Compound & Symmetry & System & Theory & Result \\
\hline
TmBi2O4Br & P4/mmm, #123 & (001)-plane biaxial strain: -0.75% & MACE-MPA-0 (machine-learned potential) & E_strain 1.376 meV/atom; average of the two in-plane principal stresses (tension taken as positive) -1.688 GPa \\
CaSn2Sb & P4/mmm, #123 & (001)-plane biaxial strain: -1.5% & PET-OMat-S (machine-learned potential) & E_strain 1.554 meV/atom; average of the two in-plane principal stresses (tension taken as positive) -0.589 GPa \\
AgSc2AsSe2 & I-4m2, #119 & +1% uniaxial strain parallel to [100] & DFT-PBEsol & E_strain 0.191 meV/atom; longitudinal stress in uniaxial tension (+) or compression (−) 0.225 GPa \\
Zn2GeSiN4 & I-42m & -3% uniaxial strain along [001] & optB86b-vdW & E_strain 5.938 meV/atom; longitudinal stress in uniaxial tension (+) or compression (−) -5.574 GPa \\